We ran r²SCAN on an O vacancy with added F near the interface of amorphous HfO2 on amorphous In3GaZn2O8 (0.5 Å into the amorphous In3GaZn2O8 from interface 1) (remark: one site in one model; a lower structure may be missing; not checked against measurements) and found that its Eb (positive if bound) vs. interstitial F 5.4 Å into amorphous In3GaZn2O8, EF at the valence band maximum of amorphous In3GaZn2O8 is 2.32 eV and its Eb(F) referenced to F interstitial 5.4 Å inside a-In3GaZn2O8, bound > 0, EF = midgap of a-In3GaZn2O8 is 3.13 eV.